Calculated properties

## monoclinic zirconium(IV) oxide, four-coordinate oxygen site
r²SCAN results
nearest-neighbor O–Zr distance: 2.15 angstrom
O–Zr stretching force constant for the nearest Zr atom: 3.5 eV/Å²
interatomic distance r_O–Zr (2nd nearest Zr): 2.18 angstrom
k_stretch(O–Zr) for the 2nd closest Zr atom to O: 3.3 eV/Å²
3rd shortest O–Zr interatomic distance: 2.26 angstrom
O–Zr stretching force constant for the 3rd nearest Zr atom: 1.2 eV/Å²